Computed values

Ti4Mn2Ir4NiPtAl4 (space group No. 121); HSE03; density of states N(E) averaged over approximately EF ± 0.4 eV 0.205 states/eV per atom
SnGe2C3Si2 (space group P1); HSE; calculated lowest direct band-gap energy E_dir 0.615 eV